Calculations on Bi2CsBr7 (P-1, #2) with r²SCAN+rVV10 yield an electric field gradient V_zz at Cs of 1.28 ×10²¹ V/m², a η of the EFG at Cs of 0.84, a magnitude of C_Q(Cs) of 0.106 MHz and a highest nuclear quadrupole resonance frequency of cesium of 0.021 MHz.

Calculations on manganese silicon telluride (P-31c, #163) with r²SCAN+rVV10 yield an electric field gradient V_zz at Si of -2.70 ×10²¹ V/m², a η of the EFG at Si of 0.00, an electric field gradient V_zz at Te of 42.1 ×10²¹ V/m² and a η of the EFG at Te of 0.36.

Calculations on Cu2PdF8 (P21/c) with r²SCAN+U yield an electric field gradient V_zz at Cu of -23.0 ×10²¹ V/m², a η of the EFG at Cu of 0.14, a magnitude of C_Q(Cu) of 122 MHz and a highest nuclear quadrupole resonance frequency of copper of 61.4 MHz.

Calculations on PdMnNiS4 (Imma, #74) with r²SCAN yield an electric field gradient V_zz at Ni of 1.84 ×10²¹ V/m², a η of the EFG at Ni of 0.47, a magnitude of C_Q(Ni) of 7.21 MHz, a highest nuclear quadrupole resonance frequency of nickel of 3.74 MHz, an electric field gradient V_zz at Mn of -2.14 ×10²¹ V/m² and a η of the EFG at Mn of 0.05.